Calculations on tetragonal LaYO2Te in I4mm, #107 ((001)-plane biaxial strain: -0.8%) with PBEsol yield a computed bandgap energy of 1.61 eV.
With r2SCAN, we obtain for trigonal KIrAu3C6N6 in P312, #149 a near-Fermi-level density of states (DOS, window half-width ≈ 0.4 eV) of 0.237 states/eV per atom.
With r²SCAN+D4, we obtain for monoclinic C6N4 in P21/c, #14 a computed bandgap energy of 2.46 eV.
With EAM (force field), we obtain for orthorhombic CoAgCu6 in Pmm2, #25 a bulk modulus of 120 GPa.
Calculations on Sc3In in Pm-3m with PBEsol yield a formation enthalpy of -0.31 eV per atom.
Calculations on tetragonal InNbPt2 in P4/mmm, #123 with r2SCAN (remark: doubtful) yield an average Fermi velocity of 4.457 10⁵ m/s.
Calculations on orthorhombic Y4IrSe3 in Cmmm, #65 with PBEsol yield a near-Fermi-level density of states (DOS, window half-width ≈ 0.2 eV) of 0.645 states/eV per atom.
Calculations on tetragonal PbI4 in I-42m, #121 with HSE06+D3 yield a cell volume per atom of 50.9 Å³ per atom.
With rev-vdW-DF2, we obtain for monoclinic S in C2/c, #15 a harmonic mean of the directional hole effective masses of 3.316 m_0.
With PBEsol, we obtain for TiAl3-type VPt3 ((001)-plane biaxial strain: +1.2%) a near-Fermi-level density of states (DOS, window half-width ≈ 0.2 eV) of 0.959 states/eV per atom, an average Fermi velocity of 2.930 10⁵ m/s, a spin polarization around the Fermi energy of 24.08 %, a maximum site-projected spin moment of 0.396 μ_B, a strain energy per atom of 4.304 meV/atom and a mean in-plane stress (negative in compression) of 4.029 GPa. Measurements on unstrained VPt3 (phase not stated) find an ordered moment of 1 μB (for V, 1.7 K, atomically ordered).
With PBEsol, we obtain for cubic TlSrF3 in Pm-3m, #221 (keeping the TlYbF3 lattice) a median energy of optical transitions of 7.835 eV.
With optPBE-vdW, we obtain for orthorhombic PbSn2Se3 in Immm, #71 a cell volume per atom of 29.1 Å³ per atom.
Calculations on NiCu in Pm-3m with r2SCAN yield a formation enthalpy of 0.11 eV per atom.
Calculations on triclinic Cu2ZnSiSSe3 in P1, #1 with r2SCAN yield a conduction-band effective mass of 0.16 m_0.
Calculations on hexagonal SrAgBi in P-6m2, #187 with r2SCAN yield a computed bandgap energy of 0.00 eV.
Calculations on Cd4S2SeTe in C2 with HSE06 yield a computed bandgap energy of 1.63 eV.